Calculated properties

Q: What does HSE06 on r²SCAN geometries give for an O atom (bonded to 1 In, 1 Ga and 1 Zn; 3.59 Å from the defect) at interstitial H (charge +1; as a hydroxyl; nearest metals Ga at 2.3 Å, Zn at 2.5 Å, Zn at 2.7 Å, In at 2.8 Å and In at 3.5 Å) in amorphous InGaZnO$_4$ cooled from the melt at 270 K/ps (remark: such values missed their lab check; a learned potential made the glass; includes a lasting rearrangement of the glass)?
A: The NQCC C_Q for ¹⁷O is 4.33 MHz.

Q: What does HSE06 ΔSCF on r²SCAN+rVV10 geometries give for an F atom (bonded to Mo, and to Hf of the surface) of intact adsorbed MoF6 on amorphous HfO$_2$ with a surface OH density of 6.7 nm⁻² (adsorption density 0.84 nm⁻²) (remark: not checked against measurements; one small patch, and a learned potential made the glass; partly dissociated, with a bond stretched by over 18%; a bond of the surface opens)?
A: The ΔBE(F 1s) vs. F bonded to Mo in MoF$_6$(g) is -4.13 eV.

Q: What does r²SCAN+rVV10 give for wurtzite-structure AlN containing 16.7 at.% zinc and 16.7 at.% zirconium relative to total cations ((0001) film, ε$_{xx}$ = ε$_{yy}$ = +2%, single SQS cell (Al$_{32}$Zn$_8$Zr$_8$N$_{48}$)) (remark: not checked against measurements)?
A: The a is 3.285 Å and the c is 4.962 Å.

Q: What does CCSD(T)//ωB97X-D3(BJ) give for the reaction InCl$_2$(NH$_2$)(g) + e⁻ → InCl(NH$_2$)⁺(g) + Cl⁻(g) + e⁻ (remark: not checked against measurements)?
A: The 0 K thermochemical threshold energy is 7.78 eV.

Q: What does vdW-DF2 give for MeOH adsorbed on bare TiN(111), ending in Ti (molecularly adsorbed at 1.08 per nm²) (remark: at best metastable, as a reacted form is lower in r2SCAN+rVV10)?
A: The closest bonding distance of adsorbate O to surface Ti is 2.38 Å.

Q: What does RPBE give for Ag on Co's site in hcp Co (space group P63/mmc) (remark: this method missed its lab check)?
A: The change in defect formation energy at -1.5% volumetric strain under hydrostatic deformation is 134 meV, the change in defect formation energy at +1.5% volumetric strain under hydrostatic deformation is -129 meV, the E$_f$(ε) − E$_f$(0) for biaxial strain ε = -2% in the (001) plane is 271 meV, the E$_f$(ε) − E$_f$(0) for biaxial strain ε = +2% in the (001) plane is -256 meV, the change in defect formation energy at -1% strain under uniaxial stress along [100] is 37 meV and the change in defect formation energy at +1% strain under uniaxial stress along [100] is -36 meV.

Q: What does transition-state theory on ωB97M-V//r²SCAN+rVV10 give for bis(tert-butylimido)bis(dimethylamido)molybdenum adsorbed on a full inhibitor layer of butylphosphonic acid (bound by BuPO3H2 + OH* → PC4H10O3* + H2O; 3.4 per nm²), less one molecule per cell, on amorphous SiO2 with 4.1 OH per nm² (1.45 nm² cell) (remark: not checked against measurements; one patch of a glass that a learned potential made; the slab has a lower form; with estimated vibrations)?
A: The Arrhenius activation energy for molecular desorption (250 °C) is 1.10 eV, the lg(k$_{des}$/s⁻¹), molecular desorption, T = 150 °C is 6.6, the lg(k$_{des}$/s⁻¹), molecular desorption, T = 250 °C is 9.1 and the lg(k$_{des}$/s⁻¹), molecular desorption, T = 350 °C is 10.8.

Task: estimate the r²SCAN+rVV10 result for Si-doped m-HfO$_2$ (space group P21/c), 3.12 cat.% Si, with uncompensated O vacancies at 3.12% of O sites (cell and ions relaxed to zero stress, single Hf$_{31}$SiO$_{62}$ SQS cell) (remark: not checked against measurements).
Answer: total energy relative to the ferroelectric orthorhombic phase (Pca21) -58.3 meV per formula unit

Task: estimate the r²SCAN-D4//ωB97X-D3(BJ) result for the gas-phase dissociation HfCl4(thf) → HfCl3(thf) + Cl (thf: tetrahydrofuran) (remark: not checked against measurements).
Answer: BDE(0 K) 5.16 eV

Q: What does harmonic transition-state theory on r²SCAN+rVV10//rev-vdW-DF2 give for the reaction Ru(chd)(CO)3* → Ru(CO)3* + chd* on Ru/Si-terminated CsCl-type RuSi(110) (chd: 1,3-cyclohexadiene) (remark: the same calculation in rev-vdW-DF2 missed its lab check on barriers; the path may rise further; only an estimate, as no saddle converged)?
A: The log10 of the forward rate constant in s⁻¹ at 200 °C is 10.1, the log10 of the forward rate constant in s⁻¹ at 300 °C is 10.5, the log10 of the forward rate constant in s⁻¹ at 400 °C is 10.8, the base-10 logarithm of the per-site reverse rate constant in s⁻¹ at 300 °C and unit coverages is -7.3 and the reactive sticking coefficient at 300 °C (log10) is -0.7.

Q: What does CCSD(T)//ωB97X-D3(BJ) give for the gas-phase dissociative ionization e⁻ + RuF3(OH) → RuF3 + OH⁺ + 2 e⁻ (remark: not checked against measurements; a ground state's spin is unsure)?
A: The 0 K thermochemical threshold energy is 15.72 eV.

Task: estimate the r²SCAN-D4//ωB97X-D3(BJ) result for the gas-phase dissociative electron attachment e⁻ + Mg(thd) → Mg + thd⁻ (thd: 2,2,6,6-tetramethyl-3,5-heptanedionato) (remark: not checked against measurements).
Answer: 0 K thermochemical threshold energy 0.83 eV

Q: What does HSE06+rVV10 on r²SCAN+rVV10 geometries give for isolated Ga atom on substrate-free 1H-MoS$_2$ single layer with a same-side S vacancy pair on nearest-neighbour sites of the upper face (remark: not checked against measurements)?
A: The activation energy for passing through the sheet from above, starting from the landing site is 3.33 eV and the ΔE‡ for upward passage through the sheet, relative to the landing site on the lower face is 2.98 eV.

Q: What does r²SCAN with HSE06 band edges + a polaron self-interaction correction give for $\mathrm{H_{i}}$ in B-Nb$_2$O$_5$ (remark: a lower state may be missing; such peaks were too low in GaN; not checked against measurements)?
A: The photoluminescence peak energy for radiative recombination of a valence-band hole with the defect in charge state 0 is 2.99 eV.

Q: What does CCSD(T)//ωB97X-D3(BJ) give for the gas-phase ion-pair formation e⁻ + OiPr → Me2CO⁺ + H⁻ + e⁻ (parent molecule: isopropoxyl radical) (remark: not checked against measurements)?
A: The 0 K thermochemical threshold energy is 9.38 eV.

Task: estimate the ωB97X-D3(BJ) result for gaseous AlMe2(Me-amd)⁺ (doublet, cation of: (N,N'-dimethylacetamidinato)dimethylaluminium).
Answer: zero-point energy correction 5.509 eV

Q: What does transition-state theory on RPBE//r²SCAN+rVV10 give for the etch step (*Si)SiH3 + HCl(g) → *SiH + SiH3Cl(g) (HCl breaking the last Si-Si back bond) on Si(111), with one H on each top Si atom (1.15 nm² cell) (remark: r2SCAN+rVV10 missed its lab check on barriers)?
A: The log10 of the reaction rate per free site (s⁻¹) from the gas at 1 Torr and 25 °C is -25.6, the log10 of the reaction rate per free site (s⁻¹) from the gas at 1 Torr and 250 °C is -13.6 and the log10 of the reaction rate per free site (s⁻¹) from the gas at 1 Torr and 600 °C is -7.2.

Task: estimate the rev-vdW-DF2 result for CH$_3$OH* -> CH$_2$OH* + H* on RhSi(011) with the MnP structure, Si-terminated, in the b < a < c setting (remark: not checked against measurements).
Answer: ΔE of reaction with adsorbates at infinite separation 0.31 eV

Q: What does ωB97M-V//ωB97X-D3(BJ) give for gaseous Co(O2CH)2 (name: bis(formato)cobalt)?
A: The energy change of the cation on relaxation from the neutral geometry is -0.84 eV and the anion relaxation energy, E(rearranged minimum) − E(neutral geometry) is -0.77 eV.

Task: estimate the DFT (r2SCAN) result for an O atom (bonded to 2 In and 1 Ga; 2.81 Å from the defect) at interstitial H (charge -1; as H on metal; nearest metals Ga at 1.6 Å, In at 1.8 Å, Ga at 3.3 Å, In at 3.3 Å and In at 3.5 Å) in amorphous ternary oxide containing indium and gallium in a mole ratio of 1 to 1 (remark: such values missed their lab check; a learned potential made the glass; usually not the lowest form at this charge; includes a lasting rearrangement of the glass).
Answer: NQCC C_Q for ¹⁷O 4.54 MHz and EFG asymmetry parameter η 0.21

Task: estimate the LC-ωPBE-D3(BJ)/SMD//B3LYP-D4 with no outer waters and a literature proton hydration energy result for the aqueous half-reaction [SnCl2(H2O)4]²⁺ + 2 e⁻ ⇌ [SnCl2(H2O)2] + 2 H2O (remark: the same calculation in ωB97M-V/SMD missed its lab check; the method's mean absolute error on like measurements is 0.44 V).
Answer: E° vs SHE 0.70 V

Q: What does transition-state theory on rev-vdW-DF2//r²SCAN+rVV10 give for the reaction SiH3(NiPr2) → SiH2(NiPr2)* + H* (SiH3(NiPr2) = (diisopropylamino)silane) at a full inhibitor layer of butanethiol (bound by BuSH → C4H9S* + ½ H2; 5.7 per nm²), less one molecule per cell, on Ru(0001) (clean surface) (at a gas pressure of 10 Pa, in a 1.57 nm² simulation cell) (remark: not checked against measurements; from a constrained structure, not a true saddle; the top may be a constrained point on the way into the layer; with estimated vibrations)?
A: The Arrhenius activation energy for reaction from the adsorbed state (250 °C) is 1.06 eV, the log10 of the rate constant from the adsorbed state in s⁻¹ at 250 °C is 1.8 and the log10 of the reaction probability per impingement at T = 250 °C is -12.0.

Q: What does ωB97M-V/SMD//B3LYP-D4 with 12 explicit outer waters give for the reaction of [Hf(OH)$_6$]²⁻ with H$_4$SiO$_4$ in water to give [Hf(H$_3$SiO$_4$)(OH)$_5$]²⁻ and H$_2$O (ligand, in any protonation state: silicate) (remark: not checked against measurements, and ωB97M-V/SMD's mean absolute error on binding constants is 1.8 log units; a structure keeps a stray imaginary mode)?
A: The logarithm of the equilibrium constant (log_10 K) at 25 °C is 5.2 and the standard free energy of reaction (ΔG°_r, 25 °C) is -29.4 kJ mol⁻¹.

Q: What does transition-state theory on optB88-vdW//r²SCAN+rVV10 give for tetrakis(dimethylamido)hafnium adsorbed on a full inhibitor layer of isopropanol (bound by iPrOH → C3H7O* + ½ H2; 4.0 per nm²), less one molecule per cell, on W(110) (clean surface) (in-plane cell area 1.48 nm²) (remark: not checked against measurements; with estimated vibrations)?
A: The lg(k$_{des}$/s⁻¹), molecular desorption, T = 150 °C is 10.1, the lg(k$_{des}$/s⁻¹), molecular desorption, T = 250 °C is 11.8 and the lg(k$_{des}$/s⁻¹), molecular desorption, T = 350 °C is 13.0.